isolated Ir⁰–Tl⁰ atom pair, lowest state found, E(AB) − E(A) − E(B); scalar-relativistic PBE0 (remark: not checked against measurements; lacks spin-orbit coupling, which matters here); potential energy of interaction with the atoms 2 Å apart 1.905 eV; potential energy of interaction with the atoms 2.2 Å apart -0.999 eV; potential energy of interaction with the atoms 2.4 Å apart -2.228 eV